Calculated properties

| compound | system | method | remark | result |
|---|---|---|---|---|
| a-InGaO (In:Ga = 1:5) | O atom (bonded to 1 In and 2 Ga; 3.77 Å from the defect) at an O vacancy (charge 0; the missing O was bonded to 1 In and 2 Ga; nearest metals In at 1.4 Å, Ga at 1.5 Å, Ga at 2.5 Å, In at 3.4 Å and Ga at 3.6 Å) | HSE06 on r²SCAN geometries | such values missed their lab check; a learned potential made the glass | C_Q(¹⁷O) 4.70 MHz |
| In2O3 in the amorphous phase | O atom (bonded to 4 In; 2.59 Å from the defect) at an O vacancy (charge 0; the missing O was bonded to 4 In; nearest metals In at 1.7 Å, In at 2.0 Å, In at 2.3 Å, In at 2.7 Å and In at 3.4 Å) | DFT-r2SCAN | such values missed their lab check; a learned potential made the glass | C_Q(¹⁷O) 4.18 MHz; EFG asymmetry parameter η 0.44 |
| amorphous Ga-Zn oxide (Ga:Zn = 1:2) | O atom (bonded to 2 Ga and 1 Zn; to 2 Ga and 2 Zn without the defect; 3.12 Å from the defect) at interstitial H (charge -1; as H on metal; nearest metals Ga at 1.5 Å, Ga at 2.6 Å, Zn at 2.9 Å, Zn at 3.0 Å and Ga at 3.1 Å) | HSE06 on r²SCAN geometries | such values missed their lab check; a learned potential made the glass; usually not the lowest form at this charge; includes a lasting rearrangement of the glass | C_Q(¹⁷O) 6.77 MHz |
| a-GaZnO (Ga:Zn = 2:1) | O atom (bonded to 3 Ga; 2.65 Å from the defect) at an O vacancy holding two H (charge +2; as one H on metal and a hydroxyl; the missing O was bonded to 2 Ga and 1 Zn; nearest metals Zn at 1.7 Å, Ga at 1.8 Å, Ga at 3.1 Å, Ga at 3.3 Å and Ga at 3.3 Å) | DFT-r2SCAN | such values missed their lab check; a learned potential made the glass; includes a lasting rearrangement of the glass | C_Q(¹⁷O) 5.37 MHz; EFG asymmetry parameter η 0.34 |
| amorphous indium gallium zinc oxide with an atomic ratio of In:Ga:Zn = 3:2:1 | O atom (bonded to 3 In and 1 Zn at 2.02 to 2.34 Å), defect-free, quenched sample 6 | HSE06 on r²SCAN geometries | such values missed their lab check; a learned potential made the glass | C_Q(¹⁷O) 3.03 MHz |
| amorphous indium gallium zinc oxide with an atomic ratio of In:Ga:Zn = 1:3:2 | O atom (bonded to 1 Ga and 3 Zn; 3.19 Å from the defect) at interstitial H (charge -1; as H on metal; nearest metals Zn at 1.8 Å, In at 2.0 Å, Zn at 2.6 Å, Ga at 2.8 Å and Ga at 2.9 Å) | HSE06 on r²SCAN geometries | such values missed their lab check; a learned potential made the glass; usually not the lowest form at this charge | C_Q(¹⁷O) -2.27 MHz |
| Ga2O3 in the amorphous phase | O atom (bonded to 3 Ga at 1.84 to 2.02 Å), defect-free, quenched sample 5 | DFT-r2SCAN | such values missed their lab check; a learned potential made the glass | C_Q(¹⁷O) 5.84 MHz; EFG asymmetry parameter η 0.70 |
| amorphous In-Ga-Zn oxide (In:Ga:Zn = 5:1:6) | O atom (bonded to 3 In and 1 Zn at 2.09 to 2.20 Å), defect-free, quenched sample 7 | DFT-r2SCAN | such values missed their lab check; a learned potential made the glass | C_Q(¹⁷O) -3.07 MHz; EFG asymmetry parameter η 0.36 |
| a-InZnO (In:Zn = 5:1) | O atom (bonded to 4 In at 2.10 to 2.29 Å), defect-free, quenched sample 3 | DFT-r2SCAN | such values missed their lab check; a learned potential made the glass | C_Q(¹⁷O) 2.62 MHz; EFG asymmetry parameter η 0.83 |
| a-InZnO (In:Zn = 2:1) | O atom (bonded to 3 In; 2.64 Å from the defect) at an O vacancy holding one H (charge -1; as H on metal; the missing O was bonded to 3 In; nearest metals In at 1.7 Å, In at 2.3 Å, In at 2.5 Å, In at 3.0 Å and In at 3.0 Å) | DFT-r2SCAN | such values missed their lab check; a learned potential made the glass; the structure isn't a minimum in HSE06; it may ionize in a larger cell; metals trap two of the electrons, and in HSE06 such forms are almost never as stable as charge +1 | C_Q(¹⁷O) 4.95 MHz; EFG asymmetry parameter η 0.61 |
| amorphous In-Zn oxide (In:Zn = 1:3) | O atom (bonded to 1 In and 2 Zn; to 1 In and 3 Zn without the defect; 3.05 Å from the defect) at an O vacancy (charge 0; the missing O was bonded to 1 In and 3 Zn; nearest metals Zn at 1.5 Å, Zn at 1.5 Å, In at 2.1 Å, Zn at 2.5 Å and Zn at 3.0 Å) | DFT-r2SCAN | such values missed their lab check; a learned potential made the glass; it may ionize in a larger cell | C_Q(¹⁷O) 3.60 MHz; EFG asymmetry parameter η 0.24 |
| amorphous indium gallium zinc oxide with an atomic ratio of In:Ga:Zn = 1:4:1 | O atom (bonded to 2 In and 2 Ga; 2.86 Å from the defect) at an O vacancy (charge +2; the missing O was bonded to 1 In, 1 Ga and 1 Zn; nearest metals Ga at 2.4 Å, Zn at 2.6 Å, In at 2.6 Å, Ga at 2.8 Å and Ga at 2.9 Å) | LAK on r²SCAN geometries | such values missed their lab check; a learned potential made the glass; the sign means little, as η is near 1 | C_Q(¹⁷O) 1.95 MHz |
| a-InGaO (In:Ga = 1:1) | O atom (bonded to 1 In and 2 Ga; 3.96 Å from the defect) at an O vacancy (charge +2; the missing O was bonded to 3 In; nearest metals In at 2.7 Å, In at 2.7 Å, Ga at 2.8 Å, In at 2.9 Å and In at 3.2 Å) | HSE06 on r²SCAN geometries | such values missed their lab check; a learned potential made the glass | C_Q(¹⁷O) 5.97 MHz |
| InGaZnO4 (amorphous, low density, 4.75 g/cm³) | O atom (bonded to 1 In, 1 Ga and 2 Zn; 3.11 Å from the defect) at an O vacancy (charge +2; the missing O was bonded to 1 In, 1 Ga and 2 Zn; nearest metals Zn at 1.9 Å, Ga at 2.2 Å, In at 2.6 Å, Zn at 2.7 Å and Zn at 3.0 Å) | HSE06 on r²SCAN geometries | such values missed their lab check; a learned potential made the glass; includes a lasting rearrangement of the glass | C_Q(¹⁷O) 4.02 MHz |
| a-GaZnO (Ga:Zn = 1:5) | O atom (bonded to 4 Zn; 3.99 Å from the defect) at interstitial H (charge +1; as a hydroxyl; nearest metals Zn at 2.5 Å, Zn at 2.5 Å, Ga at 2.7 Å, Zn at 2.9 Å and Zn at 3.3 Å) | LAK on r²SCAN geometries | such values missed their lab check; a learned potential made the glass; the sign means little, as η is near 1 | C_Q(¹⁷O) 1.25 MHz |
| a-InZnO (In:Zn = 1:2) | O atom (bonded to 1 In and 3 Zn; 3.91 Å from the defect) at interstitial H (charge -1; as a hydroxyl; nearest metals Zn at 2.3 Å, In at 2.4 Å, Zn at 2.5 Å, Zn at 2.6 Å and In at 3.1 Å) | DFT-r2SCAN | such values missed their lab check; a learned potential made the glass; it may ionize in a larger cell; metals trap two of the electrons, and in HSE06 such forms are almost never as stable as charge +1; includes a lasting rearrangement of the glass; the sign means little, as η is near 1 | C_Q(¹⁷O) 2.44 MHz; EFG asymmetry parameter η 0.92 |